Simulation summary

compound & space group & case & method & remark & result \\
\hline
Hf$_2$ZrSi$_3$N$_8$ & P1 & - & MACE-MPA-0 (machine-learned potential) & - & volume 11.7 Å3/atom \\
lead antimonide Pb$_3$Sb & Pmmm & - & LDA & doubtful & mean carrier speed at the Fermi energy 8.164 10⁵ m/s \\
SiGe & P3m1 & +1% biaxial strain in the (10-10) plane & GFN1-xTB (tight binding) & doubtful: the gap is so narrow that the bands may be inverted & conduction-band effective mass 0.33 m0 \\
CSi13 & R3 & - & GFN1-xTB (tight binding) & - & bulk elastic modulus 98 GPa \\
hafnium ruthenium nitride HfRuN$_2$ & P3m1 & - & r²SCAN+rVV10 & doubtful: the cells may differ in a second way, such as a distortion that only some of them made, so their differences needn't come from the stated change & DOS within ~0.2 eV of E$_F$ 0.218 states/eV per atom \\
Sn3Ge2SiN8 & Pm & -2% biaxial strain in the (001) plane & r²SCAN & - & E(ε) − E(0) 9.295 meV/atom; mean biaxial stress (tension positive) -5.096 GPa \\
titanium iron silicide Ti$_3$Fe$_2$Si$_3$ & P6$_3$/mcm & - & GGA-PBE & - & E$_f$ -0.66 eV atom⁻¹ \\
CoIrNi$_2$CuAl$_5$ & Pm & - & GGA-PBEsol & - & volume 12.2 Å3/atom \\